First-principles data

| Compound | Case | Functional | Minimum nonbonded Ru(ads)···As(surf) distance [Å] | Largest change in d(Ru–C) from the free to the adsorbed molecule [Å] |
|---|---|---|---|---|
| RuCp2 adsorbed on GaAs(100)-(2×2), ending in As-S pairs | coverage 0.78 per nm², intact | r2SCAN+rVV10 | 4.06 | 0.017 |